Calculated properties

| Formula | Symmetry | Functional | Cell volume per atom [Å³ per atom] |
|---|---|---|---|
| BaMgAl3 | I-4m2 | r²SCAN | 25.2 |